r²SCAN+D4 run on ordered Cd₀.₂₅Hg₀.₅Zn₀.₂₅Te (space group P4̄2m, No. 111), Sb_Zn, 1 in every 4 substituted finished: calculated maximum bandgap in the neighbourhood of the Fermi energy = 0.616 eV, calculated gap between the highest occupied and lowest unoccupied levels = 0.000 eV
r2SCAN run on La2RuFeSi4 (space group Amm2), (010) surface, 4.2 Å film finished: surface energy γ = 1.68 J m⁻²
PBEsol run on Ti₄FeZn (space group P4/mmm, No. 123) finished: frequency of the lowest Γ-point optical mode (negative values denote imaginary frequencies) = 114.7 cm^-1
r²SCAN-L run on MgIr₂Sn₂ (space group Pmmn, No. 59) finished: N(E) within ~0.4 eV of EF = 0.402 states/eV per atom
SevenNet-0 (machine-learned potential) run on CrPt₂Ni (space group P4/mmm, No. 123) finished: VRH shear modulus G = 75.92 GPa, Hill Young's modulus EH = 201.8 GPa, elastic stiffness c11 = 262.6 GPa, elastic stiffness c12 = 158.0 GPa, elastic stiffness c13 = 163.4 GPa, elastic stiffness c33 = 279.1 GPa
HLE17 run on diantimony triselenide, Bi_Se (site 1 of 2) in a sheet, 1 in every 18 substituted (remark: doubtful: the result may have an error that comes from the set-up or the analysis) finished: work function φ = 5.61 eV
r2SCAN run on Nb₄CrSi₃(101) surface (space group I4/mcm, No. 140), 10.9 Å thick layer finished: surface energy γ = 2.46 J m⁻²
PBEsol run on Hf₂PtSi₃ (space group Fmmm, No. 69) finished: formation energy = -0.75 eV atom⁻¹
MACE-MPA-0 (machine-learned potential) run on Sc5SiSe2S3 (space group C2/m) finished: formation energy = -1.62 eV atom⁻¹
PBEsol run on RbMoPO₅Cl(100) surface (space group P4/nmm, No. 129), 9.7 Å thick layer finished: calculated energy band gap = 0.38 eV
r2SCAN run on MoPt₄(100) surface (space group I4/m, No. 87), 15.5 Å thick layer finished: work function φ = 5.25 eV
PET-OMAD-S (machine-learned potential) run on Sc₈GaB₁₈ (space group R3̄m, No. 166), two widely spaced dopants finished: pair interaction energy (negative = attractive) = 0.118 eV
MACE-MPA-0 (machine-learned potential) run on HfNb2C3 (space group P-3m1) finished: volume per atom = 11.7 A^3/atom
HSEsol+SOC run on La₂Ni₂Ga (space group Cmmm, No. 65) finished: N(E) within ~0.2 eV of EF = 0.549 states/eV per atom
EAM (force field) run on Zr₃NiCu₂Al₃(101̄0) surface (space group P6̄2m, No. 189), 22.5 Å thick layer finished: surface energy γ = 1.85 J m⁻²
SevenNet-0 (machine-learned potential) run on LaCu₂Al₃ (space group P6/mmm, No. 191), Ag_Cu, 1 in every 18 substituted finished: energy of substitution = 0.23 eV
r2SCAN run on WRh₃ (space group P6₃/mmc, No. 194), Cr_Rh, 1 in every 18 substituted finished: N(E) within ~0.4 eV of EF = 0.635 states/eV per atom
MS-PBEl run on Sc₂IrO₆ (space group P4₂/mnm, No. 136), Sr_Sc, 1 in every 8 substituted finished: N(E) within ~0.4 eV of EF = 0.611 states/eV per atom
r²SCAN+D3(BJ) run on Nb2W2S7Se (space group P1), neutral Se-on-S antisite (site 5 of 7), 24-atom cell finished: avg. 1NN radial relaxation around the defect (+ outward, − inward) = 0.031 Å, maximum host-atom displacement Δr_max = 0.032 Å
r2SCAN run on Ca3PtZn8 (space group R-3m), Cu substituting for Zn (6-fold site), 1 in 32 finished: lattice parameter a = 5.373 Å, cell length c = 25.80 Å, average of the 6 shortest interatomic distances from the doping site = 2.577 Å, relative change in volume per atom = -0.394 %
PBEsol run on BaMgCu₂ (space group P6₃/mmc, No. 194), Ag_Cu, 1 in every 16 substituted finished: energy of substitution = -0.34 eV
HISS run on NiIr₂Si₂ (space group C2/m, No. 12) finished: N(E) within ~0.4 eV of EF = 0.339 states/eV per atom
vdW-DF2 run on Ba3W2O9 (space group R-3c), Cs substituting for Ba, 1 in 6 finished: total spin magnetic moment of the cell = 1 μ_B, max. atomic spin moment ms = 0.640 μ_B
r2SCAN run on Ca₆TaO₈ (space group I4/mmm, No. 139), N_O (6-fold site), 1 in every 16 substituted finished: lattice parameter a = 6.735 Å, cell length c = 9.528 Å, average of the 6 shortest interatomic distances from the doping site = 2.350 Å, relative change in volume per atom = 1.370 %